First-principles data

triclinic Mg$_2$Na$_4$SeS$_3$ (P1, triclinic) | PBEsol | relative energy vs. Fmm2 ordering 0.156 meV atom⁻¹
orthorhombic Al$_2$Ga$_2$SbPAs$_2$ (Ama2, orthorhombic) | TPSS (remark: doubtful: it includes the strain energy of another functional's geometry) | relative energy vs. Fmm2 ordering 12.12 meV atom⁻¹
monoclinic Na$_3$PS$_2$Se$_2$ (Cc, monoclinic), ordered variant in Cc | LAK (remark: doubtful: it includes the strain energy of another functional's geometry) | relative energy vs. Fmm2 ordering 4.145 meV atom⁻¹
tetragonal Li$_3$PS$_2$Se$_2$ (P$\bar{4}$2$_1$m, tetragonal), Cmm2 configuration, 29% heteroatomic pairs | LDA (remark: doubtful: the cells may differ in a second way, such as a distortion that only some of them made, so their differences needn't come from the stated change) | relative energy vs. Fmm2 ordering -3.497 meV atom⁻¹
monoclinic Al$_2$Ga$_2$Sb$_3$As (C2, monoclinic) | rSCAN (remark: doubtful: it includes the strain energy of another functional's geometry) | relative energy vs. Fmm2 ordering -0.635 meV atom⁻¹